Calculated properties

compound	space group	method	result
Cl₅NaRb₂Sr	#36	r²SCAN+rVV10	mean Bader basin volume (Rb) 27.8 Å³; mean Bader basin volume (Na) 9.8 Å³; mean Bader basin volume (Sr) 18.9 Å³; mean Bader basin volume (Cl) 37.1 Å³
PdSb₃Zr₂	#115	DFT-r2SCAN	mean Bader basin volume (Zr) 15.2 Å³; mean Bader basin volume (Pd) 20.6 Å³; mean Bader basin volume (Sb) 28.0 Å³
CsMnS₃Sc	#63	r²SCAN+rVV10	mean Bader basin volume (Cs) 35.5 Å³; mean Bader basin volume (Mn) 12.5 Å³; mean Bader basin volume (Sc) 10.3 Å³; mean Bader basin volume (S) 30.6 Å³
Al₄Au₂LaSi	#129	DFT-r2SCAN	mean Bader basin volume (La) 21.9 Å³; mean Bader basin volume (Au) 35.2 Å³; mean Bader basin volume (Al) 8.3 Å³; mean Bader basin volume (Si) 27.8 Å³